{"formula": "monoclinic C10H12Br4N2Pb", "sg": "C2/m, #12", "case": "(111) slab, top layer Br, then Br and 2 H", "xc": "r2SCAN+rVV10", "surface formation energy [J/m²]": 0.2}
{"formula": "hexagonal Al2Pt3Sr", "sg": "P6/mmm, #191", "case": "(0001) slab, top layer half a plane of SrAl2, then 3 Pt", "xc": "r²SCAN", "surface formation energy [J/m²]": 1.7}
{"formula": "monoclinic Ni5Ge3", "sg": "C2/c, #15", "case": "(001) slab, top layer half a plane of Ge, then Ni", "xc": "r²SCAN", "surface formation energy [J/m²]": 1.5}
{"formula": "tetragonal Co2O5P", "sg": "I41/amd, #141", "case": "(001) slab, top layer half a plane of Co, then 2 O", "xc": "r²SCAN", "surface formation energy [J/m²]": 0.8}
{"formula": "Sc5Ag4In", "sg": "P4/mmm", "case": "(110) surface, ending in Sc5Ag4In over Sc5Ag4In", "xc": "r²SCAN", "surface formation energy [J/m²]": 1.2}
{"formula": "Y3Co2", "sg": "Pnnm", "case": "(110) surface, ending in Y over Y", "xc": "r²SCAN", "surface formation energy [J/m²]": 0.9}
{"formula": "orthorhombic Nb2P5", "sg": "Pnma, #62", "case": "(100) slab, top layer P, then P", "xc": "r²SCAN", "surface formation energy [J/m²]": 1.3}
{"formula": "tetragonal PbU", "sg": "I41/amd, #141", "case": "(001) slab, top layer PbU, then PbU", "xc": "r²SCAN", "surface formation energy [J/m²]": 0.7}